Computed values

gas-phase electron-impact dissociative ionization ScCl2I + e⁻ → Cl⁺ + ScClI + 2e⁻
functional: PBE0-D3(BJ)//ωB97X-D3(BJ)
remark: not checked against measurements
thermodynamic energy threshold E_thr at 0 K: 18.08 eV

gas-phase electron–GeH3(SH) collision process yielding the GeH2(SH)⁺ fragment ion, a neutral H atom and 2 free electrons
functional: r2SCAN-D4//ωB97X-D3(BJ)
remark: not checked against measurements
thermodynamic energy threshold E_thr at 0 K: 10.76 eV

gas-phase dissociative electron attachment e⁻ + GeHMe2Cl → GeMe2Cl + H⁻
functional: CCSD(T)//ωB97X-D3(BJ)
remark: not checked against measurements
thermodynamic energy threshold E_thr at 0 K: 2.87 eV

the gas-phase dissociative ionization e⁻ + MgH(OMe) → MgH⁺ + OCH3 + 2 e⁻
functional: r2SCAN-D4//ωB97X-D3(BJ)
remark: not checked against measurements
thermodynamic energy threshold E_thr at 0 K: 10.96 eV

gas-phase electron-impact dissociative ionization Si(O)H + e⁻ → O⁺ + SiH + 2e⁻
functional: B2GP-PLYP-D3(BJ)//ωB97X-D3(BJ)
remark: not checked against measurements
thermodynamic energy threshold E_thr at 0 K: 19.66 eV

gas-phase dissociative ionization e⁻ + Si(nBu)Cl2 → Si(nBu)Cl + Cl⁺ + 2 e⁻
functional: B2GP-PLYP-D3(BJ)//ωB97X-D3(BJ)
remark: not checked against measurements
thermodynamic energy threshold E_thr at 0 K: 16.27 eV

the gas-phase ion-pair formation e⁻ + HfCl3Br → HfCl2Br⁺ + Cl⁻ + e⁻
functional: ωB97M-V//ωB97X-D3(BJ)
remark: not checked against measurements
thermodynamic energy threshold E_thr at 0 K: 9.35 eV

dissociative electron ionisation of an isolated CaS molecule (products: Ca, S⁺, 2 e⁻)
functional: ωB97M-V//ωB97X-D3(BJ)
remark: not checked against measurements
thermodynamic energy threshold E_thr at 0 K: 13.66 eV

gas-phase dissociative electron attachment e⁻ + ZnMe(NiPr2) → Zn(NiPr2)⁻ + CH3
functional: r2SCAN-D4//ωB97X-D3(BJ)
remark: not checked against measurements
thermodynamic energy threshold E_thr at 0 K: 1.82 eV

F⁻ formation from gaseous SF3Br by electron-induced ion-pair dissociation, leaving SF2Br⁺
functional: r2SCAN-D4//ωB97X-D3(BJ)
remark: not checked against measurements
thermodynamic energy threshold E_thr at 0 K: 8.56 eV

gas-phase dissociative attachment (e + Mg(SiH3)2 → SiH3 + Mg(SiH3)⁻)
functional: CCSD(T)//ωB97X-D3(BJ)
remark: not checked against measurements
thermodynamic energy threshold E_thr at 0 K: 1.23 eV

the gas-phase dissociative ionization e⁻ + AlMe2(dmae) → AlMe2 + dmae⁺ (rearranged) + 2 e⁻, dmae: 2-dimethylaminoethoxo
functional: r2SCAN-D4//ωB97X-D3(BJ)
remark: not checked against measurements
thermodynamic energy threshold E_thr at 0 K: 10.65 eV

gas-phase ion-pair formation e⁻ + AlMe(OtBu) → AlMe⁺ + OtBu⁻ + e⁻
functional: PBE0-D3(BJ)//ωB97X-D3(BJ)
remark: not checked against measurements
thermodynamic energy threshold E_thr at 0 K: 9.40 eV

gas-phase electron–InH2(OH2) collision process yielding the InH(OH2)⁺ fragment ion, a neutral H atom and 2 free electrons
functional: PBE0-D3(BJ)//ωB97X-D3(BJ)
remark: not checked against measurements
thermodynamic energy threshold E_thr at 0 K: 8.62 eV

the gas-phase dissociative ionization e⁻ + AsH(SiH3) → As(SiH3)⁺ (rearranged) + H + 2 e⁻
functional: r2SCAN-D4//ωB97X-D3(BJ)
remark: not checked against measurements
thermodynamic energy threshold E_thr at 0 K: 11.23 eV

gas-phase electron–HfOI2 collision process yielding the HfI2⁺ fragment ion, a neutral O atom and 2 free electrons
functional: CCSD(T)//ωB97X-D3(BJ)
remark: not checked against measurements
thermodynamic energy threshold E_thr at 0 K: 14.77 eV

the gas-phase ion-pair formation e⁻ + NiPr → CH3CHN⁺ (rearranged) + CH3⁻ + e⁻, parent molecule: isopropylnitrene
functional: B2GP-PLYP-D3(BJ)//ωB97X-D3(BJ)
remark: not checked against measurements
thermodynamic energy threshold E_thr at 0 K: 7.23 eV

gas-phase dissociative electron attachment e⁻ + AlMe(OMe)2 → Al(OMe)2⁻ + CH3
functional: r2SCAN-D4//ωB97X-D3(BJ)
remark: not checked against measurements
thermodynamic energy threshold E_thr at 0 K: 1.99 eV

gas-phase electron–RhOI collision process yielding the RhI⁺ fragment ion, a neutral O atom and 2 free electrons
functional: ωB97M-V//ωB97X-D3(BJ)
remark: not checked against measurements; unsure, as CCSD(T) disagrees; includes a large, rough spin-orbit shift; a ground state's spin is unsure
thermodynamic energy threshold E_thr at 0 K: 11.71 eV

gas-phase ion-pair formation e⁻ + dmamp → CH2NMe2⁻ + Me2CO⁺ + e⁻, parent molecule: 1-dimethylamino-2-methyl-2-propoxyl radical
functional: B2GP-PLYP-D3(BJ)//ωB97X-D3(BJ)
remark: not checked against measurements
thermodynamic energy threshold E_thr at 0 K: 9.55 eV

gas-phase dissociative ionization e⁻ + SiHMe(OEt) → SiHMe⁺ + OEt + 2 e⁻
functional: ωB97M-V//ωB97X-D3(BJ)
remark: not checked against measurements; a structure keeps a stray imaginary mode
thermodynamic energy threshold E_thr at 0 K: 11.88 eV

the gas-phase dissociative ionization e⁻ + GaMe2(dmp) → GaMe2 + dmp⁺ (rearranged) + 2 e⁻, dmp: 3-dimethylaminopropyl
functional: PBE0-D3(BJ)//ωB97X-D3(BJ)
remark: not checked against measurements
thermodynamic energy threshold E_thr at 0 K: 8.71 eV

the gas-phase dissociative electron attachment e⁻ + InCl(OMe) → In(OMe)⁻ + Cl
functional: ωB97M-V//ωB97X-D3(BJ)
remark: not checked against measurements
thermodynamic energy threshold E_thr at 0 K: 1.90 eV

the gas-phase dissociative electron attachment e⁻ + PH(NHMe)2 → PH(NHMe)⁻ + NHMe
functional: B2GP-PLYP-D3(BJ)//ωB97X-D3(BJ)
remark: not checked against measurements
thermodynamic energy threshold E_thr at 0 K: 2.52 eV

gas-phase dissociative electron attachment e⁻ + Ta(NtBu)H2 → TaH2⁻ + NtBu
functional: B2GP-PLYP-D3(BJ)//ωB97X-D3(BJ)
remark: not checked against measurements; a ground state's spin is unsure; spin-contaminated
thermodynamic energy threshold E_thr at 0 K: 5.94 eV

the gas-phase dissociative electron attachment e⁻ + Mn(EtCp)2 → Mn(EtCp)⁻ + EtCp
functional: r2SCAN-D4//ωB97X-D3(BJ)
remark: not checked against measurements; a ground state's spin is unsure
thermodynamic energy threshold E_thr at 0 K: 2.64 eV

gas-phase ion-pair formation e⁻ + BMe2(CH2tBu) → BMe(CH2tBu)⁺ + CH3⁻ + e⁻
functional: ωB97M-V//ωB97X-D3(BJ)
remark: not checked against measurements
thermodynamic energy threshold E_thr at 0 K: 9.94 eV

the gas-phase dissociative ionization e⁻ + TeF6 → TeF5⁺ + F + 2 e⁻
functional: r2SCAN-D4//ωB97X-D3(BJ)
remark: not checked against measurements
thermodynamic energy threshold E_thr at 0 K: 14.94 eV

gas-phase electron-impact dissociative ionization RhOBr + e⁻ → O⁺ + RhBr + 2e⁻
functional: CCSD(T)//ωB97X-D3(BJ)
remark: not checked against measurements; a large triples correction
thermodynamic energy threshold E_thr at 0 K: 17.41 eV

the gas-phase ion-pair formation e⁻ + InMe2(NHMe) → InMe(NHMe)⁺ + CH3⁻ + e⁻
functional: CCSD(T)//ωB97X-D3(BJ)
remark: not checked against measurements
thermodynamic energy threshold E_thr at 0 K: 8.86 eV

gas-phase dissociative electron attachment e⁻ + Si(OH)(OMe)3 → Si(OH)(OMe)2⁻ + OCH3
functional: ωB97M-V//ωB97X-D3(BJ)
remark: not checked against measurements
thermodynamic energy threshold E_thr at 0 K: 3.81 eV

gas-phase ion-pair formation e⁻ + Zn(NHMe)2 → Zn(NHMe)⁻ + NHMe⁺ (rearranged) + e⁻
functional: r2SCAN-D4//ωB97X-D3(BJ)
remark: not checked against measurements
thermodynamic energy threshold E_thr at 0 K: 8.04 eV